Calculated properties

| compound | space group | functional | lowest optical phonon at the zone centre (negative if imaginary) [cm⁻¹] |
|---|---|---|---|
| ordered Ta₀.₅Nb₀.₅As | Imm2 | PBEsol | 133.4 |